DFT results

Al3Ti (I4/mmm), free-standing 0.91 nm thick (112) film, D022 structure, 4 atomic layers | r2SCAN (remark: not checked against measurements; magnetic here, unlike the bulk, perhaps spuriously) | energy per atom relative to the bulk crystal at 0 K: 0.344 eV/atom | excess energy per unit nominal surface area at 0 K: 1.61 J m⁻²
Os2Al3 (I4/mmm), self-supporting film (orientation (110), thickness 0.88 nm), 4-atomic-layer-thick film | PBEsol on rescaled r²SCAN geometries (remark: not checked against measurements) | energy per atom relative to the bulk crystal at 0 K: 0.457 eV/atom | excess energy per unit nominal surface area at 0 K: 2.36 J m⁻²